Q: What does a thermal average over PBEsol's bands (fitted to HSE06's) give for monoclinic Ag$_{2}$CO$_{3}$?
A: The holes' conductivity mass on HSE06's bands is 1.140 mₑ.

Task: estimate the a thermal average over PBEsol's bands (fitted to HSE06's, with spin-orbit coupling) result for sulvanite Cu$_{3}$NbS$_{4}$ [P$\bar{4}$3m].
Answer: holes' conductivity mass on HSE06's bands 0.985 mₑ

Q: What does a thermal average over PBEsol's bands (fitted to HSE06's, with spin-orbit coupling) give for AgCd2InS4 [I-42m]?
A: The holes' conductivity mass on HSE06's bands is 0.969 mₑ.

Q: What does a thermal average over PBEsol's bands (fitted to HSE06's, with spin-orbit coupling) give for zinc blende BeS [F$\bar{4}$3m]?
A: The holes' conductivity mass on HSE06's bands is 0.774 mₑ.